When ordered GaSe0.25S0.75 (P3m1, trigonal) (+1.6% biaxial strain in the (0001) plane) is calculated with PBE+D3, the reciprocal of the direction-averaged inverse hole effective mass is 0.312 m₀. We ran GGA-PBE on In4AlGaAs6 (C222, orthorhombic) and found that its volume is 27.4 Å³ per atom. When MgBe2P2 (P-3m1, trigonal) is calculated with GGA-PBEsol, the theoretical minimum direct band gap is 2.679 eV. We ran LDA on Cu2SnGeO6 (R3, rhombohedral) and found that its volume is 10.2 Å³ per atom. We ran HSEsol on SrHgPI (Pmm2, orthorhombic) (on the lattice of SrHgPBr) and found that its theoretical band gap is 1.10 eV. We ran GGA-PBEsol on CaCdSnH2 (P3m1, trigonal) and found that its crystallographic density Dx is 5.267 g/cm^3, its avg. NN distance rNN is 2.024 Å, its lattice parameter a is 4.678 Å, its lattice parameter c is 4.546 Å and its Ca-site bond length averaged over the 6 nearest neighbours is 2.707 Å. When GaAl5As6 (Pm, monoclinic) (on the lattice of GaAl5P6) is calculated with PBE0@PBE, the theoretical band gap is 2.49 eV. We ran r²SCAN on ScNbO4 (P-4m2, tetragonal) (on the lattice of YNbO4) (remark: doubtful) and found that its reciprocal of the direction-averaged inverse hole effective mass is 1.776 m₀. When CrAl3O6 (R3, rhombohedral) (at 3 GPa) is calculated with SCAN, the total magnetic moment per atom is 0.30 μ_B/atom. When CoNi4Cu5 (P-6m2, hexagonal) is calculated with GGA-PBEsol, the volume is 10.8 Å³ per atom. We ran LDA on ordered Sn0.25Si0.75O2 (C2, monoclinic) (at 3 GPa) and found that its volume is 11.7 Å³ per atom. When KScTi2O6 (Amm2, orthorhombic) is calculated with GGA-PBE (remark: doubtful: it includes the strain energy of another functional's geometry), the formation energy per atom is -2.86 eV/atom. Experiment gives GaAs (zincblende, F-43m) a shear modulus of 48.8 GPa (isotropic polycrystal average) and a Young's modulus of 120 GPa. When GaAs (P63/mmc, hexagonal) is calculated with GFN1-xTB (tight binding), the Voigt–Reuss–Hill shear modulus is 16.80 GPa, the E_VRH is 46.40 GPa and the relative energy vs. the sphalerite-type polymorph is 255.4 meV/atom. We ran PBE+D3(BJ) on TaPtAs2Cl2 (Pm, monoclinic) and found that its volume is 20.7 Å³ per atom. When ScBi2FeO6 (R3, rhombohedral) (+2% biaxial strain in the (0001) plane) is calculated with GGA-PBE, the volume is 14.0 Å³ per atom. When HgInAlTe4 (I-4, tetragonal) is calculated with MACE-MPA-0 (machine-learned potential), the frequency of the lowest Γ-point optical mode (negative values denote imaginary frequencies) is 39.20 cm-1. We ran PET-OMAD-S (machine-learned potential) on Ti3MoN2 (Imm2) (-1% biaxial strain in the (001) plane) and found that its volume is 11.9 Å³ per atom. We ran MACE-MPA-0 (machine-learned potential) on AgCu2In (P3m1) and found that its formation energy per atom is 0.19 eV/atom. We ran GGA-PBEsol on PtNiAl2 (P21, monoclinic) (-1.6% biaxial strain in the (010) plane) and found that its longest Pt–neighbour distance in the first coordination sphere is 2.981 Å and its εzz (z normal to the (010) plane) is 1.363 %. We ran HSE on MgSn3O4 (Pmm2, orthorhombic) (at 4.5 GPa) and found that its theoretical band gap is 0.66 eV. Experimentally, unstrained Re (phase not stated) has a band gap of 0 eV (a metal, no gap). We ran r²SCAN on Re (P63/mmc) (+1% uniaxial strain along [0001]) and found that its theoretical band gap is 0.00 eV. When Mg2CuPAs (P3m1, trigonal) is calculated with GGA-PBE, the formation energy per atom is -0.38 eV/atom. When Ba5Ti4VO15 (Cmmm) is calculated with PBE+U, the largest atomic spin magnetic moment is 1.100 μ_B. When Ga2AlSb3 (Pm) (+1% uniaxial strain along [001]) is calculated with r²SCAN, the longest Sb–neighbour distance in the first coordination sphere is 2.687 Å and the strain averaged over the two transverse directions is -0.182 %. When PbSi7C8 (Pm, monoclinic) is calculated with GGA-PBEsol, the formation energy per atom is 0.04 eV/atom. We ran PBEsol+D3 on PbSi4C5 (R3m, rhombohedral) and found that its formation energy per atom is 0.26 eV/atom. We ran GGA-PBE on InGaAsSb (Cm, monoclinic) and found that its volume is 29.8 Å³ per atom. We ran LDA on TaSiC2 (P3m1, trigonal) (-1.5% uniaxial strain along [11-20]) and found that its strain averaged over the two transverse directions is 0.345 %. We ran LDA on Ga2Al2Sb3As (Pm, monoclinic) (remark: doubtful: it includes the strain energy of another functional's geometry) and found that its energy difference ΔE with respect to the Fmm2 ordered configuration is -0.592 meV/atom. When KSn2Br5 (I4/mcm) is calculated with r²SCAN, the lattice parameter a is 8.407 Å, the lattice parameter c is 14.68 Å, the crystallographic density Dx is 4.327 g/cm^3 and the avg. NN distance rNN is 2.889 Å. We ran r²SCAN on CdIn2GeO6 (P-6m2, hexagonal) and found that its DOS near EF (about ±0.2 eV) is 0.078 states/eV per atom. When MoCo2 (Fd-3m, cubic) (-1.2% biaxial strain in the (001) plane) is calculated with GGA-PBEsol, the DOS near EF (about ±0.2 eV) is 1.681 states/eV per atom, the spin polarization around the Fermi energy is -16.01 %, the largest atomic spin magnetic moment is 0.492 μ_B and the mean in-plane normal stress in the tension-positive convention is -5.903 GPa.